Simulation summary

rev-vdW-DF2 run on orthorhombic NdS3 (space group Cmcm), under 1 GPa pressure finished: calculated band gap = 0.00 eV
r2SCAN meta-GGA run on MgMnO2 (space group P21/m), +2.25% shear strain between [100] and [010] finished: mean electron effective mass = 0.36 electron masses
DFT-LDA run on YS2 (space group P21/c) (remark: doubtful: it includes the strain energy of another functional's geometry) finished: formation energy = -1.99 eV per atom
r2SCAN+rVV10 run on triclinic PtSnSe3 (space group P-1), P-1 ordering finished: density = 7.777 g/cm³, mean distance to the nearest neighbour = 2.528 Å, lattice constant a = 6.742 Å, lattice constant b = 7.393 Å, lattice constant c = 10.45 Å
PET-OMat-S (machine-learned potential) run on monoclinic In3Al2N3P2 (space group Cm) (remark: without LO-TO splitting) finished: highest zone-center phonon frequency = 648 cm⁻¹
optB88-vdW run on tetragonal NaCaIrH6 (space group P42/mmc) finished: energy relative to the F-43m order = 6.052 meV/atom
revTPSS run on monoclinic V3SnO8 (space group P2) finished: density of states within about 0.4 eV of the Fermi level = 0.365 states/eV per atom, spin polarisation near the Fermi level = 97.53 %, largest spin moment on one atom = 1.135 μB
sX-LDA run on tetragonal La2CdZnP2O2 (space group P-4m2) finished: calculated band gap = 1.53 eV